First-principles data

Zn/Ti co-substituted AlN in the layered hexagonal phase, kept flat, with cation-site fractions of 16.7% and 16.7%, respectively, clamped to the wurtzite phase's (0001) plane at +2% biaxial strain, one quasi-random Al32Zn8Ti8N48 cell | r²SCAN+rVV10 | effective coordination number of Al: 3.9 | mean bond length of Al: 1.879 Å | effective coordination number of Zn: 3.9 | mean bond length of Zn: 1.985 Å | effective coordination number of Ti: 4.1 | mean bond length of Ti: 1.930 Å
sapphire (aluminum oxide), V_O-La_Al pair, net spin 1 μB at charge +3 and 0 μB at charge +2 | r2SCAN (remark: one charge would lose its carrier to a band; such energies were too low in their lab check) | vertical emission energy if radiative (electron capture at charge +3): 6.30 eV | vertical photoionization energy (hole release from charge +3): 0.85 eV
P21/c-phase Hf0.5Zr0.5O2 with 6.25% of the cation sites taken by Al and 3.12% of the anion sites taken by F, stress-free, one quasi-random Hf15Zr15Al2O62F2 cell | r²SCAN+rVV10 | mean Bader charge of Al: 2.60 e | mean Bader charge of Hf: 2.72 e | mean Bader charge of Zr: 2.68 e | mean Bader charge of O: -1.36 e | mean Bader charge of F: -0.84 e
ditantalum nitride (Ta2N) [P-31m, No. 162], diffusion of interstitial Br, in the fastest direction, within the (001) plane, under 1 bar of Br2, as if the solution stayed dilute and no compound formed | PBEsol + harmonic transition-state theory on rescaled r²SCAN geometries and vibrations (remark: not checked against measurements; the lowest interstitial has a host atom off its site, which may take a high barrier to reach; in the undisturbed crystal it would dissolve less, bind to vacancies more strongly and perhaps move faster; the small cell strains the interstitial, raising its energy; the small cell strains the saddle, raising its energy; reaching this path from the most stable site may cost more) | log10 of the permeability in atoms/(m s) (100 °C): -89.8 | log10 of the permeability in atoms/(m s) (400 °C): -42.5 | log10 of the permeability in atoms/(m s) (800 °C): -20.5
a-In-Ga-O (cation ratio In:Ga = 1:2), O atom (bonded to 2 In and 1 Ga; to 3 In and 1 Ga without the defect; 2.24 Å from the defect) at an O vacancy (charge +2; the missing O was bonded to 2 In and 1 Ga; nearest metals Ga at 2.2 Å, In at 2.5 Å, Ga at 2.5 Å, In at 2.9 Å and In at 3.5 Å) | r2SCAN (remark: not checked against measurements; a learned potential made the glass; without the cell's charged background, about 0.2 eV higher per unit of positive charge; with the core hole its sign may differ) | initial-state O 1s binding-energy shift (relative to its element's mean in the defect-free film): -0.30 eV | initial-state O 1s binding-energy shift (relative to the same atom without the defect): 0.01 eV
a-Ga-Zn-O (cation ratio Ga:Zn = 2:1), H atom (neighbours Zn at 1.69 Å (which has 3 O), Ga at 1.75 Å (4 O); nearest O at 2.48 and 2.64 Å) at an O vacancy holding one H (charge -1; as H on metal; the missing O was bonded to 2 Ga and 2 Zn; nearest metals Ga at 1.8 Å, Zn at 2.1 Å, Zn at 2.1 Å, Ga at 2.4 Å and Ga at 3.3 Å) | r2SCAN (remark: such values missed their lab check, which had only other elements; a learned potential made the glass; metals trap two of the electrons; includes a lasting rearrangement of the glass) | quadrupole coupling C_Q of ²H: 0.070 MHz | field-gradient asymmetry η: 0.23
Ru(0001) (clean surface), C atom (bonded to 3 H and C; one of 3 alike) of intact adsorbed tBuOH, coverage 0.99 per nm² | PBEsol ΔSCF on r²SCAN+rVV10 geometries (remark: its lab check passed, but had no case like this) | core-level C 1s binding energy (from the Fermi level, calibrated to one measured line): 284.48 eV
α-quartz SiO2(10-10) with 7.6 vicinal silanols per nm², after adsorbing 3.1 HF per nm², 1.31 nm² cell | r²SCAN+rVV10 | mean Bader charge before the modification (surface O bonded to 1 H of the added atoms): -1.49 e | mean Bader charge after the modification (surface O bonded to 1 H of the added atoms): -1.20 e